Crystal; Symmetry; Case; Method; Remark; Result
gas-phase ion-pair formation e⁻ + CrMe2 → CrMe⁺ + CH3⁻ + e⁻; -; -; CCSD(T)//ωB97X-D3(BJ); not checked against measurements; thermochemical threshold E_th(0 K) 9.31 eV
Ge(100)-(2×1), with one OH and one H on each dimer, and every OH on the same side of the row; -; "Si atom (in SiH3; bonded to 3 H, and to O of the surface) of the adsorbed product of the step O-H* + SiH3(NiPr2) → O-SiH3* + HNiPr2, coverage 0.78 per nm²"; r2SCAN ΔSCF on r2SCAN+rVV10 geometries; "not checked against measurements; the product may have lower forms"; "Si 2p3/2 binding energy shift relative to Si bonded to 3 H and N in gas-phase SiH3(NiPr2) -0.75 eV; initial-state part of the Si 2p3/2 shift (relative to Si bonded to 3 H and N in gaseous SiH3(NiPr2)) 0.67 eV; final-state (screening) part of the Si 2p3/2 shift (relative to Si bonded to 3 H and N in gaseous SiH3(NiPr2)) -1.42 eV"
YGe3; Cmcm, orthorhombic; after r2SCAN structural relaxation, unit cell with c < a < b; PBEsol + Boltzmann transport with a constant relaxation time; "the same calculation in r2SCAN missed its lab check on Hall coefficients for a constant mean free path; so anisotropic that a polycrystal's value can lie far from the mean"; "ordinary Hall effect (OHE) coefficient in a weak a-axis magnetic field at 295 K (negative for electrons) -1.54 ×10⁻¹⁰ m³/C; ordinary low-field Hall coefficient R_H for B ∥ b at 295 K (negative for electrons) 0.246 ×10⁻¹⁰ m³/C; 295 K low-field ordinary Hall coefficient (B along c, electrons negative, holes positive) 2.32 ×10⁻¹⁰ m³/C; orientation-averaged normal Hall coefficient at 295 K (low field, negative for n-type conduction) 0.342 ×10⁻¹⁰ m³/C"
bilayer of H-MoSTe (S-Mo-Te from the bottom) on WSe2 with its upper layer shifted 5/12 of the cell's long diagonal from AbA AbA stacking; -; sites lettered from the bottom, anions in capitals, strained to a common lattice, AbA BcB is at 1/3; r2SCAN+rVV10; not checked against measurements; "ΔE relative to AbA BcB stacking 10.88 meV per unit cell; spacing of the atomic planes bounding the van der Waals gap 3.176 Å; electrostatic potential of the top vacuum region relative to the bottom one 1370.1 mV"
ferroelectric orthorhombic HfO2; -; bromine-for-oxygen substitution, Wyckoff 4a site, coordinated by 3 Hf and 1 O, mean neighbour distance 2.21 Å; HSE06; this charge state isn't settled; "nearest-neighbour Br–Hf distance, charge state +1 2.43 Å; Br displacement from the ideal lattice site, charge state +1 0.34 Å; nearest-neighbour Br–Hf distance, charge state -1 2.46 Å; Br displacement from the ideal lattice site, charge state -1 0.32 Å; nearest-neighbour Br–Hf distance, charge state -2 2.48 Å; Br displacement from the ideal lattice site, charge state -2 0.30 Å"
amorphous InGaZnO4 with a low mass density of 5.53 g cm⁻³; -; "In atom (neighbours O at 2.14, 2.14, 2.17, 2.25, 2.28 and 2.47 Å; nearest metal Zn at 3.02 Å; 5.07 Å from the defect) at an O vacancy (charge +1; the missing O was bonded to 1 In and 2 Ga; nearest metals Ga at 1.7 Å, In at 2.2 Å, Ga at 2.5 Å, Zn at 3.0 Å and Ga at 3.5 Å)"; HSE06 on r2SCAN geometries; "a learned potential made the glass; it may ionize in a larger cell; this form is never the stable one in HSE06"; "spin-up minus spin-down s-electron count in the atomic PAW sphere 0.002 electrons; p-orbital spin population in the atom's PAW sphere 0.001 electrons; d contribution to the atomic spin moment inside the PAW sphere 0.000 electrons"
bare monoclinic WO3(001) substrate; -; ordered monolayer of the alcohol C4H10O (R-OH → RO* + H*, R = butyl, H* on a surface anion); BEEF-vdW on rev-vdW-DF2 geometries; "this kind of calculation missed its lab check; at one density or more, protons moved, so the layer isn't quite the equation's product"; grafting density that minimizes the energy per molecule (candidates 1.84 and 3.69) 3.69 molecules/nm²
CH3Br* → CH3* + Br* on the Si-terminated tetragonal MoSi2(112) surface; -; -; r2SCAN+rVV10//rev-vdW-DF2; the same calculation in rev-vdW-DF2 missed its lab check; "activation energy from the adsorbed reactant 0.62 eV; TS energy vs. gas-phase reactant 0.14 eV"
3C-SiC; -; chromium-for-carbon substitution, μ_i = μ_i(pure element) for every species; r2SCAN with HSE06 band edges; not checked against measurements; "defect formation energy with E_F halfway between the VBM and CBM 5.73 eV; q minimizing the formation energy E_f(q) at E_F = E_g/2 above the VBM 1 e"
Cu atom inserted into amorphous TeO2; -; in the 0 charge state, mean over the most stable site of each cell; r2SCAN; "not checked against measurements; a learned potential made the glass"; "solution energy with bulk copper as the reference state 0.93 eV; dissolution energy with respect to a free Cu atom -2.97 eV"
amorphous multicomponent oxide with In, Ga and Zn cations in a mole ratio of 2:1:2; -; O atom (neighbours Zn at 1.93 Å (which has 5 O), Zn at 1.95 Å (4 O), Zn at 1.97 Å (4 O)), melt-quench model no. 4, without defects, 1 eV smearing, energy calibration from the experimental ZnO peak position; r2SCAN with a full core hole; "such values missed their lab check; a learned potential made the glass"; "O K-edge absorption onset at a cross section of 0.25 Mb 531.71 eV; centroid energy of the O K-edge absorption spectrum between 528 and 548 eV 537.98 eV; energy of the 1st of 2 peaks in the oxygen K-edge X-ray absorption spectrum 534.7 eV; position of the 2nd of 2 oxygen K-edge absorption peaks 544.9 eV"
dissociative electron attachment to gas-phase GaCl(NH2)2 yielding Ga(NH2)2⁻ + Cl; -; -; PBE0-D3(BJ)//ωB97X-D3(BJ); not checked against measurements; thermochemical threshold E_th(0 K) 3.16 eV
the gas-phase reaction B(iPr)Cl2 → BCl2 + iPr; -; -; PBE0-D3(BJ); not checked against measurements; "bond dissociation enthalpy (BDE) at 298 K 395.8 kJ/mol; entropy of reaction, ΔS_rxn (T = 298 K, P = 1 bar) 185 J/(mol K)"
Al(N(CH3)2)Cl* → AlCl* + N(CH3)2* on the Al/Ni-terminated NiAl(110) surface; -; -; harmonic transition-state theory on RPBE//rev-vdW-DF2; -; "log10(k_f/s⁻¹) at 200 °C 3.1; log10(k_f/s⁻¹) at 300 °C 4.9; log10(k_f/s⁻¹) at 400 °C 6.2; common logarithm of the rate constant of the back reaction in s⁻¹ per site, at 300 °C and unit coverages 12.1"
the reaction Ru(EtCp)* → Ru(cyclo[C(CHCH3)CHCHCHCH])* + H* on Ru/Si-terminated CsCl-type RuSi(110); -; -; optB88-vdW//rev-vdW-DF2; this method puts whole depositions too far uphill; reaction energy relative to isolated adsorbed species, without coadsorbate interactions 0.59 eV
reaction Ru(cymene)(tmm)* → Ru(cyclo[C(C(CH3)2)CHCHC(CH3)CHCH])(tmm)* + H* on Ru(0001); -; cymene: p-cymene, tmm: trimethylenemethane; RPBE//rev-vdW-DF2; this method puts whole depositions too far uphill; reaction energy relative to isolated adsorbed species, without coadsorbate interactions -2.24 eV
a-Sn-Zn-O with an Sn:Zn atomic ratio of 1:1; -; -; DD-RSH-CAM (Thomas-Fermi range); "a learned potential made the glass; not checked against measurements; this method's gaps are too wide, to judge by measurements on In-Ga-Zn oxides; larger cells give narrower gaps"; calculated E_g (incl. band tails) 3.99 eV
two-atom system of uncharged S and Pb in free space; -; lowest-energy state found, with respect to the isolated atoms; scalar-relativistic MP2; "not checked against measurements; lacks spin-orbit coupling, which matters here"; "interatomic potential energy U(r) at r = 1.6 Å 8.527 eV; interatomic potential energy U(r) at r = 1.8 Å 0.003 eV; interatomic potential energy U(r) at r = 2 Å -3.562 eV; interatomic potential energy U(r) at r = 2.2 Å -4.683 eV"
the reactant complex of the gas-phase abstraction Rh(cod)Cp + CH3 → Rh(cyclo[CH2CH2CHCHCH2CHCHCH])Cp + CH4; -; "doublet; cod: 1,5-cyclooctadiene"; PBE0-D3(BJ)//ωB97X-D3(BJ); not checked against measurements; enthalpy relative to the separated reactants at 298 K -6.5 kJ/mol
adsorbed GaCl3 on a hydroxylated wurtzite ZnO(10-10) slab with 3.0 terminal OH, 3.0 bridging OH and 3.0 H2O per square nanometre; -; non-dissociative adsorption, θ = 0.75 nm⁻²; ωB97M-V//r2SCAN+rVV10; "not checked against measurements; counts from the monomer, though the vapour can be largely dimers; a bond of the surface opens"; adsorption energy, defined as E(adsorbate/surface) − E(surface) − E(free adsorbate) -2.10 eV
the gas-phase dissociation ClCN⁺ → CN⁺ + Cl; -; parent molecule: cyanogen chloride; ωB97M-V//ωB97X-D3(BJ); not checked against measurements; dissociation energy at 0 K 6.37 eV
amorphous In-Zn oxide (In:Zn = 1:1); -; "O atom (bonded to 3 Zn; 3.62 Å from the defect) at an O vacancy holding one H (charge +1; as H on metal; the missing O was bonded to 2 In and 1 Zn; nearest metals Zn at 1.9 Å, In at 1.9 Å, In at 2.1 Å, Zn at 3.4 Å and Zn at 3.5 Å)"; HSE06 on r2SCAN geometries; "such values missed their lab check; a learned potential made the glass"; ¹⁷O QCC (C_Q) 4.41 MHz
α-quartz SiO2; P3221; Fe on Si's site, charge -1, spin 5/2, about C2 symmetry, nucleus: O with 2 Si at 1.60 to 1.63 Å, 4.03 Å from the atom with the most spin, mean of 2 alike; HSE06; -; "¹⁷O A-tensor eigenvalue of smallest magnitude -0.06 MHz; ¹⁷O A-tensor eigenvalue of intermediate magnitude -0.12 MHz; ¹⁷O principal hyperfine coupling constant (largest in magnitude) -0.72 MHz; core correction A_1c to the ¹⁷O Fermi-contact hyperfine coupling 0.06 MHz"
zinc blende AlN co-doped with 8.33% Ca and 8.33% Zr on the cation sites; -; stress-free, Al40Ca4Zr4N48 SQS supercell, one configuration; LDA; not checked against measurements; energy relative to the wurtzite phase 60.3 meV per formula unit